{"formula": "Hf6ZnSn2", "case": "(10-10)-cut slab, ≈13-Å-thick layer, indices in the ordered crystal's lattice basis", "xc": "vdW-DF3-opt2", "theoretical band gap [eV]": 0.00}
{"formula": "Ba5Zn4Ga", "sg": "P4/mmm", "case": "(110) slab, film 11.3 angstroms in thickness", "xc": "HSE06", "theoretical band gap [eV]": 0.00}
{"formula": "D019 Mn3Ge", "xc": "r2SCAN", "theoretical band gap [eV]": 0.00, "experiment": "Mn3Ge (phase not stated): band gap 0 eV (a metal, no gap)"}
{"formula": "YbRu2Si2", "case": "(100)-cut slab, ~8 Å thick", "xc": "TM", "remark": "4f levels left out", "theoretical band gap [eV]": 0.00}
{"formula": "ZrNi2In5", "sg": "I4/mmm", "case": "(100) slab, film 4.3 angstroms in thickness", "xc": "LDA", "theoretical band gap [eV]": 0.00}
{"formula": "La5TlSe2S2", "sg": "Cm", "xc": "SOGGA", "theoretical band gap [eV]": 0.00}
{"formula": "Mg3V2O8", "sg": "R-3m", "xc": "MS2", "theoretical band gap [eV]": 3.77, "experiment": "Mg3V2O8 (Cmce): optical gap 3.85 eV (fundamental absorption boundary, optical absorption)"}
{"formula": "Ba2TiRuO6", "sg": "Fm-3m", "xc": "HSE06", "theoretical band gap [eV]": 0.00}
{"formula": "In3AsSb2", "sg": "C2/m", "case": "(010) surface, 8.9 Å film", "xc": "PBEsol", "theoretical band gap [eV]": 0.00}
{"formula": "Ru3Rh", "sg": "Imm2", "case": "(100) slab, film 4.0 angstroms in thickness", "xc": "HSEsol", "theoretical band gap [eV]": 0.00}
{"formula": "Co4Pd3", "sg": "Immm", "xc": "r2SCAN", "theoretical band gap [eV]": 0.00}
{"formula": "Fe2Co3PdPt", "sg": "Cm", "xc": "HISS", "theoretical band gap [eV]": 0.00}
{"formula": "KRbLiHgF6", "sg": "F-43m", "xc": "rev-vdW-DF2", "theoretical band gap [eV]": 0.00}
{"formula": "Ir4CoAl5", "sg": "P4/mmm", "case": "(110) surface, 6.3 Å film", "xc": "r2SCAN", "theoretical band gap [eV]": 0.00}
{"formula": "Ce2S3O", "sg": "Pn-3m", "xc": "r2SCANh", "theoretical band gap [eV]": 1.64}
{"formula": "In2GaSbP2", "sg": "C2/m", "xc": "HSE06", "theoretical band gap [eV]": 0.00}
{"formula": "Li6AsSb", "sg": "P-6m2", "xc": "HSE06", "theoretical band gap [eV]": 0.93}
{"formula": "Ba2Cu2SO3", "sg": "Fmmm", "xc": "HSE12s", "theoretical band gap [eV]": 0.00}
{"formula": "K2InCl3", "sg": "Immm", "xc": "N12-SX", "theoretical band gap [eV]": 4.09}
{"formula": "Cd2ZnSeTe2", "sg": "I-4m2", "case": "(100) surface, 4.4 Å film", "xc": "optB88-vdW", "theoretical band gap [eV]": 1.80}
{"formula": "SrRuPb2O6", "sg": "P21/c", "case": "(001) surface, 16.6 Å film", "xc": "r2SCAN", "theoretical band gap [eV]": 0.00}
{"formula": "Ra2CaSeO6", "sg": "Fm-3m", "case": "(110) slab, film 8.8 angstroms in thickness", "xc": "HSE06", "theoretical band gap [eV]": 2.97}
{"formula": "GaAl2N2P", "sg": "P3m1", "case": "(11-20) slab, film 6.7 angstroms in thickness", "xc": "r2SCAN", "theoretical band gap [eV]": 1.37}
{"formula": "MgAg2SnSe4", "sg": "C2", "xc": "LDA", "theoretical band gap [eV]": 0.22}